First-principles data

amorphous indium-zinc oxide (2:1 In:Zn), In atom (bonded to 5 O; 3.00 Å from the defect) at an O vacancy (charge +2; the missing O was bonded to 3 In and 1 Zn; nearest metals Zn at 2.1 Å, In at 2.4 Å, In at 2.5 Å, In at 3.0 Å and Zn at 3.7 Å) by r²SCAN (remark: not checked against measurements; a learned potential made the glass; includes a lasting rearrangement of the glass; without the cell's charged background, about 0.2 eV higher per unit of positive charge; with the core hole its sign may differ) -> initial-state chemical shift of the In 1s binding energy from its mean in the defect-free film 0.06 eV, initial-state ΔBE(In 1s) vs. the same atom without the defect -0.21 eV